DFT results

At the DFT (r2SCAN) level, Ba2CaCu2 (space group P4/mbm) shows a C_abs/V of a small sphere in water (400–700 nm) of 35 μm²/μm³ and a C_abs/V of a small sphere in water (700–1350 nm) of 6.6 μm²/μm³.
At the DFT (r2SCAN) level, Au₄Nb₅Si₄ (space group #87) shows a C_abs/V of a small sphere in water (400–700 nm) of 13 μm²/μm³ and a C_abs/V of a small sphere in water (700–1350 nm) of 4.5 μm²/μm³.
At the DFT (r2SCAN) level, Ba5SrMg6 (space group Immm) shows a C_abs/V of a small sphere in water (400–700 nm) of 29 μm²/μm³ and a C_abs/V of a small sphere in water (700–1350 nm) of 11 μm²/μm³.
According to DFT (r2SCAN), Al₃Cu₂NiSc₂Y (space group #38) has a C_abs/V of a small sphere in water (400–700 nm) of 17 μm²/μm³ and a C_abs/V of a small sphere in water (700–1350 nm) of 7.0 μm²/μm³.